DFT results

[r2SCAN+rVV10//rev-vdW-DF2] CH₂CHCHCH₂O(ads) → CH₂CHCHCH₂(ads) + O(ads) on the Ru(101̄5) surface (remark: the same calculation in rev-vdW-DF2 missed its lab check): barrier height from the adsorbed reactant to the transition state = 0.91 eV
[RPBE//rev-vdW-DF2] CH₂CH(ads) → C₂H₂(ads) + H(ads) on the Mo(321) surface: barrier height from the adsorbed reactant to the transition state = 0.10 eV